Simulation summary

crystal, symmetry, functional, formation energy [eV per atom]
NO₃I, "P1̄, triclinic", r2SCAN+D4, -0.10